Within r2SCAN meta-GGA, NiMgGe (P4/nmm) (on the lattice of NiAlGe) is found to have a density of states N(E) averaged over approximately E_F ± 0.2 eV of 0.468 states/eV per atom, a Drude plasma energy ħω_p averaged over directions of 6.079 eV, a ħω_p,ab of 6.610 eV, a free-carrier plasma energy in the c direction of 4.843 eV, a ρ × λ (directional average) of 8.938 10⁻¹⁶ Ω m² and an ab-plane ρ × λ of 7.614 10⁻¹⁶ Ω m². the vanadium niobium molybdenum phosphide VNbMoP3 (#146) (+1.6% biaxial strain in the (0001) plane) was studied in DFT-LDA, where its mean atomic volume equals 14.4 A^3/atom.